Calculated properties

[r²SCAN] MgNiY2 (space group P4/mmm, #123) (remark: metallic, and in good metals electrons carry most of the heat): bulk over shear modulus = 2.09, longitudinal sound speed = 4.45 km/s, transverse sound speed = 2.40 km/s, mean sound speed = 2.68 km/s, Debye temperature = 279 K, minimum lattice thermal conductivity = 0.63 W/(m K)
[r²SCAN] TaO(PO4) (tantalum oxide phosphate) (space group Pnma, #62): bulk over shear modulus = 2.49, longitudinal sound speed = 7.24 km/s, transverse sound speed = 3.70 km/s, mean sound speed = 4.15 km/s, Debye temperature = 505 K, minimum lattice thermal conductivity = 1.4 W/(m K)
[r²SCAN] HgPdPr (space group P-62m, #189) (remark: metallic, and in good metals electrons carry most of the heat): bulk over shear modulus = 3.19, longitudinal sound speed = 3.40 km/s, transverse sound speed = 1.60 km/s, mean sound speed = 1.80 km/s, Debye temperature = 188 K, minimum lattice thermal conductivity = 0.45 W/(m K)
[r²SCAN] CuGeO3 (copper metagermanate) (space group R-3, #148): bulk over shear modulus = 2.94, longitudinal sound speed = 5.48 km/s, transverse sound speed = 2.65 km/s, mean sound speed = 2.98 km/s, Debye temperature = 345 K, minimum lattice thermal conductivity = 0.91 W/(m K)
[r²SCAN] Sr4InP (space group C2/c) (remark: metallic, and in good metals electrons carry most of the heat): bulk over shear modulus = 2.19, longitudinal sound speed = 3.15 km/s, transverse sound speed = 1.68 km/s, mean sound speed = 1.87 km/s, Debye temperature = 166 K, minimum lattice thermal conductivity = 0.32 W/(m K)
[r²SCAN+rVV10] CoPtS4 (space group P2/m, #10) (remark: metallic, and in good metals electrons carry most of the heat): bulk over shear modulus = 1.70, longitudinal sound speed = 4.50 km/s, transverse sound speed = 2.59 km/s, mean sound speed = 2.87 km/s, Debye temperature = 337 K, minimum lattice thermal conductivity = 0.84 W/(m K)
[r²SCAN] CoIn2Zr6 (space group P-62m, #189) (remark: metallic, and in good metals electrons carry most of the heat): bulk over shear modulus = 2.04, longitudinal sound speed = 4.93 km/s, transverse sound speed = 2.68 km/s, mean sound speed = 2.99 km/s, Debye temperature = 320 K, minimum lattice thermal conductivity = 0.74 W/(m K)
[r²SCAN] CrNiRh6 (space group P4/mmm, #123) (remark: metallic, and in good metals electrons carry most of the heat): bulk over shear modulus = 1.73, longitudinal sound speed = 6.14 km/s, transverse sound speed = 3.51 km/s, mean sound speed = 3.90 km/s, Debye temperature = 490 K, minimum lattice thermal conductivity = 1.3 W/(m K)